Calculated properties

A Co-for-Si substitution (CoSi) in zincblende SiC (3C polytype, charge -1, spin 2, about D2d symmetry, nucleus: C with 4 Si at 1.88 to 1.90 Å, 4.76 Å from the atom with the most spin, mean of 4 alike) was studied in HSE06 hybrid DFT, where its ¹³C isotropic hyperfine parameter a_iso equals 2.90 MHz, its anisotropic ¹³C HFC A_aniso (A∥ = A_iso + 2A_aniso) equals 0.60 MHz, its site spin magnetisation (Voronoi-cell integration) equals 0.018 electrons, its spin-up minus spin-down s occupation in the atom's PAW sphere equals 0.002 electrons and its spin-up minus spin-down p occupation in the atom's PAW sphere equals 0.010 electrons. The Al–vacancy pair (AlC–VC) in diamond (C) (charge -2, spin 1/2, about C2h symmetry, nucleus: C with 4 C at 1.52 to 1.55 Å, 1.52 Å from the atom with the most spin, mean of 4 alike) was studied in PBEsol on HSE06 geometries (remark: not a gapped ground state in this method), where its ¹³C isotropic hyperfine parameter a_iso equals -4.57 MHz, its anisotropic ¹³C HFC A_aniso (A∥ = A_iso + 2A_aniso) equals 0.48 MHz and its site spin magnetisation (Voronoi-cell integration) equals 0.001 electrons.